Computed values

DFT (LDA) run on Pb6SeS5 (C2/m), +0.75% biaxial strain in the (010) plane finished: V/N = 25.1 Å³/atom